DFT results

Formula	System	Method	Remark	Bader charge of W (ground state) [e]	Bader charge of W (with the core hole, counting its charge) [e]	Range of the initial-state W 4f7/2 shifts over the like atoms (highest less lowest) [eV]
bare W(110)	surface W atom (bonded to 10 W, and to Zn of the adsorbate; level with the adsorbate-free surface's top heavy atom; one of 3 alike) beside reacted ZnEt2 (split into C2H5Zn (on W) and C2H5 (on W)), coverage 0.88 per nm²	r2SCAN on r2SCAN+rVV10 geometries	other products may be lower	-0.04	-0.65	0.07